Computed values

With DFT (LDA), we obtain for substitutional Pb on the Ta site in L12 Co$_3$Ta (space group Pm$\bar{3}$m, #221) (substitution level 1/8) (remark: doubtful: it includes the strain energy of another functional's geometry) a substitution energy E$_{sub}$ of 3.15 eV.
Calculations on substitutional Na on the Sr site in monoclinic Zn$_3$CuSr (space group C2/c, #15) (substitution level 1/6) with DFT-r2SCAN yield a substitution energy E$_{sub}$ of 1.25 eV.
Calculations on substitutional Co on the Cu site in monoclinic TaCr$_3$Cu$_2$S$_8$ (space group P2/m, #10) (substitution level 1/4) with r2SCAN+rVV10 (remark: not the ground state) yield a substitution energy E$_{sub}$ of -0.11 eV.
With DFT-PBEsol, we obtain for Ta substituting for Co in hcp Co (space group P63/mmc) (1 in 36) a substitution energy E$_{sub}$ of -0.21 eV.
With DFT-PBEsol, we obtain for substitutional Si on the Ga site in orthorhombic Al$_5$GaLa$_2$ (space group Amm2, #38) (substitution level 1/4) (remark: doubtful) a substitution energy E$_{sub}$ of -0.07 eV.
Calculations on Ra substituting for K in KTaO3 (space group Pm-3m) (1 in 8) with optB88-vdW (remark: doubtful: it includes the strain energy of another functional's geometry) yield a substitution energy E$_{sub}$ of -1.25 eV.
With TM, we obtain for substitutional Sb on the Se site (site 1 of 2) in trigonal HgCd$_2$SeTe$_2$ (space group P3m1, #156) (substitution level 1/6) (remark: doubtful: it includes the strain energy of another functional's geometry) a substitution energy E$_{sub}$ of 1.97 eV.
With PET-MAD-S 1.6 (machine-learned potential), we obtain for substitutional Ra on the Rb site (next to 3 Cu, 4 K, 4 Rb and 3 Sb) in rhombohedral CuK$_2$Rb$_3$Sb$_2$ (space group R$\bar{3}$m, #166) (substitution level 1/12) a substitution energy E$_{sub}$ of 0.14 eV.
Calculations on substitutional Fe on the Pd site in orthorhombic ZnPd$_2$Pt$_5$ (space group Pbam, #55) (substitution level 1/8) with DFT-HSE06 (remark: doubtful) yield a substitution energy E$_{sub}$ of -1.54 eV.
With DFT-r2SCAN, we obtain for substitutional P on the N site in cubic Ga$_2$Ti$_3$N (space group P4$_1$32, #213) (substitution level 1/4) a substitution energy E$_{sub}$ of 1.87 eV.
With DFT-r2SCAN, we obtain for substitutional P on the N site (site 2 of 4) in trigonal Ti$_2$ZrN$_3$ (space group P$\bar{3}$m1, #164) (substitution level 1/24) a substitution energy E$_{sub}$ of 3.52 eV.
Calculations on substitutional Hf on the Zr site in tetragonal Sn$_2$ZrSc$_3$ (space group P$\bar{4}$m2, #115) (substitution level 1/4) with PET-OMat-S (machine-learned potential) yield a substitution energy E$_{sub}$ of 0.22 eV.